We ran PBEsol ΔSCF on r2SCAN+rVV10 geometries on a surface Zn atom (bonded to 3 O, and to Cl of the adsorbate; 1.5 Å below the adsorbate-free surface's top heavy atom) beside intact adsorbed Cl2 on bare amorphous InGaZnO₄ substrate (adsorption density 0.86 nm⁻²) (remark: its lab check passed, but had no case like this; one small patch, and a learned potential made the glass; partly dissociated, with a bond stretched by over 18%; its calibration, in a metal, may not carry over; at best metastable, as a reacted form is lower) and found that its core-level Zn 2p3/2 binding energy (from the vacuum level of the adsorbate-free surface, calibrated to one measured line) is 1027.34 eV.